Computed values

Task: estimate the r²SCAN result for a neutral Hf_Ge center in HfRh6Ge3P [P-6m2] (33-site supercell, all Δμ = 0 relative to the elemental phases).
Answer: E_f 0.54 eV

Q: What does SevenNet-0 (machine-learned potential) give for a neutral V_Ni center (site 2 of 4) in TaNi9Si2 [P4/mmm] (48-site supercell, all Δμ = 0 relative to the elemental phases)?
A: The E_f is 0.78 eV.

Q: What does GGA-PBEsol give for a neutral Ru vacancy (next to 8 Al, 1 Co and 5 Ru) in Ru3CoNiAl5 [P4mm] (40-atom cell, from the pure elements)?
A: The E_f is 1.40 eV.

Task: estimate the GGA-PBEsol result for a neutral V_In center in Sr3InO [Pmma] (30-site supercell, all Δμ = 0 relative to the elemental phases).
Answer: E_f 1.25 eV

Q: What does PET-OMat-S (machine-learned potential) give for a neutral Co_Pt center in Sc2Co3Pt [P63/mmc] (36-site supercell, all Δμ = 0 relative to the elemental phases)?
A: The E_f is 1.22 eV.

Q: What does r²SCAN give for a neutral La_i center in La3SeO3 [R-3] (28-site supercell, all Δμ = 0 relative to the elemental phases)?
A: The E_f is 3.98 eV.

Task: estimate the GGA-PBEsol result for a neutral Cd_Cu center in Cu2CdGeS2Te2 [Fmm2] (32-site supercell, all Δμ = 0 relative to the elemental phases).
Answer: E_f 0.21 eV

Q: What does HSE give for a neutral Mo vacancy in Zr3Nb2MoN6 [P-6m2] (48-atom cell, from the pure elements) (remark: doubtful: it includes the strain energy of another functional's geometry)?
A: The E_f is 0.84 eV.

Task: estimate the PET-OMat-S (machine-learned potential) result for a neutral Sc vacancy (10-fold site) in Sc2CoSi2 [C2/m] (30-atom cell, from the pure elements).
Answer: E_f 3.39 eV

Task: estimate the GGA-PBEsol result for a neutral Vac_Al center in MgV4AlC2 [P-6m2] (32-site supercell, all Δμ = 0 relative to the elemental phases).
Answer: E_f 3.10 eV

Task: estimate the optB88-vdW result for a neutral Sc interstitial in Sc2Rh5P2 [P4/mmm] (36-atom cell, from the pure elements) (remark: doubtful: it includes the strain energy of another functional's geometry).
Answer: E_f 3.61 eV

Task: estimate the r²SCAN result for a neutral Sc_V center in ScZnVO4 [Imma] (28-site supercell, all Δμ = 0 relative to the elemental phases) (remark: doubtful: the reference from which the result counts may be unsound).
Answer: E_f -2.88 eV

Task: estimate the r²SCAN result for a neutral V_Cu center in FeB-type YCu (32-atom host supercell, Cu-rich regime).
Answer: E_f 1.02 eV

Task: estimate the AM05 result for a neutral In vacancy (site 2 of 3) in PdIn6 [P4/mmm] (28-atom cell, Pd-rich) (remark: doubtful: it includes the strain energy of another functional's geometry).
Answer: E_f 0.39 eV

Task: estimate the GGA-PBEsol result for a neutral V_C center in Hf2Nb2CN3 [P2/m] (32-site supercell, all Δμ = 0 relative to the elemental phases).
Answer: E_f 1.30 eV

Q: What does GGA-PBEsol give for a neutral Pt_i center in RhPt2Zn4 [I4/mmm] (28-site supercell, all Δμ = 0 relative to the elemental phases)?
A: The E_f is -0.93 eV.

Q: What does r2SCAN+D3(BJ)-ATM give for a neutral Zn vacancy in Ag2ZnAsS4 [I-4] (32-atom cell, from the pure elements)?
A: The E_f is 1.07 eV.

Q: What does GGA-PBEsol give for a neutral Ga vacancy (site 3 of 5) in Ga5N2P2Sb [Cm] (30-atom cell, from the pure elements)?
A: The E_f is 2.39 eV.

Q: What does SevenNet-0 (machine-learned potential) give for a neutral B_i center in Ta5NbC6 [P-3m1] (48-site supercell, all Δμ = 0 relative to the elemental phases)?
A: The E_f is 2.25 eV.

Q: What does r2SCAN+D3(BJ) give for a neutral V_Bi center (next to 3 Se and 3 Te) in Bi2Sb4Se3Te6 [P3m1] (45-site supercell, all Δμ = 0 relative to the elemental phases)?
A: The E_f is 2.25 eV.

Task: estimate the GGA-PBEsol result for a neutral Zn_Al center (site 2 of 4) in Sr2Zn3Al5 [P-4m2] (30-site supercell, all Δμ = 0 relative to the elemental phases).
Answer: E_f 0.04 eV

Q: What does GGA-PBEsol give for a neutral As_P center (site 2 of 2) in GaAl6P4As3 [Imm2] (28-site supercell, all Δμ = 0 relative to the elemental phases)?
A: The E_f is 0.29 eV.

Task: estimate the rVV10 result for a neutral V_Te center in TiTe [P4/nmm] (32-atom host supercell, Ti-rich regime).
Answer: E_f 1.16 eV

Task: estimate the AM05 result for a neutral V_Mg center (9-fold site) in Mg4La3Sc [P4/mmm] (32-site supercell, all Δμ = 0 relative to the elemental phases) (remark: doubtful: it includes the strain energy of another functional's geometry).
Answer: E_f 1.72 eV

Task: estimate the LDA result for a neutral Cu_Ni center (site 1 of 2) in Ni2CuAl3 [P21/m] (24-site supercell, all Δμ = 0 relative to the elemental phases) (remark: doubtful: it includes the strain energy of another functional's geometry).
Answer: E_f 0.96 eV

Q: What does HSE give for a neutral Mg_Cd center (site 2 of 5) in MgCd5HgTe7 [P1] (28-site supercell, all Δμ = 0 relative to the elemental phases)?
A: The E_f is -0.87 eV.

Task: estimate the SevenNet-l3i5 (machine-learned potential) result for a neutral Ni vacancy (next to 4 Co, 5 Ge and 4 Ni) in CoNiGe [Pmc21] (24-atom cell, from the pure elements).
Answer: E_f 0.74 eV

Q: What does GGA-PBEsol give for a neutral Hf vacancy in HfZrAuAg [P4mm] (32-atom cell, from the pure elements)?
A: The E_f is 3.23 eV.

Q: What does HSE give for a neutral Ta_Mo center (next to 8 Mo) in TaMo3 [P4/mmm] (32-atom host supercell, Ta-rich regime) (remark: doubtful: it includes the strain energy of another functional's geometry)?
A: The E_f is -0.64 eV.

Q: What does HSE06+D3(BJ) give for a neutral Zn vacancy in LiZnCl3 [C2/m] (30-atom cell, from the pure elements) (remark: doubtful: it includes the strain energy of another functional's geometry)?
A: The E_f is 6.01 eV.

Task: estimate the vdW-DF-cx result for a neutral Ca_i center in CaLaAl2Si2 [P-3m1] (24-site supercell, all Δμ = 0 relative to the elemental phases) (remark: doubtful: it includes the strain energy of another functional's geometry).
Answer: E_f 1.76 eV

Q: What does GGA-PBEsol give for a neutral Al_Au center (4-fold site) in LaAu4ZnAl2 [R-3m] (32-site supercell, all Δμ = 0 relative to the elemental phases)?
A: The E_f is 0.82 eV.